Task: estimate the PET-OMat-S (machine-learned potential) result for a neutral vacancy on the phosphorus sublattice in ordered InP₀.₂₅As₀.₅Sb₀.₂₅ (P4̄m2, no. 115) (32-atom cell, from the pure elements).
Answer: formation enthalpy 2.03 eV

Q: What does HSE06+BSE give for the (111) surface of Na2PdH6 (Fm-3m) (8.3 Å film)?
A: The binding energy of the lowest Q = 0 exciton is 1.383 eV.

Task: estimate the PET-OMat-S (machine-learned potential) result for a neutral vacancy on the titanium sublattice (next to 4 Al, 6 Cu and 4 Ti) in Al2 Co1 Cu3 Ti2 (Pm, no. 6) (32-atom cell, from the pure elements).
Answer: formation enthalpy 1.77 eV

Q: What does PET-MAD-S 1.6 (machine-learned potential) give for Ga1 In1 Rh4 Ti1 Zn1 (I4̄m2, no. 119)?
A: The polycrystalline transverse sound velocity is 2.381 km/s and the Debye temperature derived from elastic moduli is 326.9 K.

Q: What does DFT-HSE06 give for ordered InP₀.₆₂₅As₀.₃₇₅ (P3m1, no. 156)?
A: The calculated largest energy gap near the Fermi level is 0.943 eV and the calculated gap between the highest occupied and lowest unoccupied levels is 0.943 eV.

Task: estimate the HSE12s result for the (112̄0) F6 K1 Rh1 surface (R3̄, no. 148) (11.2 Å film).
Answer: net magnetization 0.25 μ_B/atom

Task: estimate the DFT-PBEsol result for the (010) Ag2 In5 Sn1 surface (Cm, no. 8) (4.8 Å film) (remark: doubtful).
Answer: DOS near EF (about ±0.2 eV) 0.400 states/eV per atom

Q: What does DFT-PBEsol give for Co1 Ru1 Sc4 (I422, no. 97)?
A: The heat of formation is -0.34 eV/atom.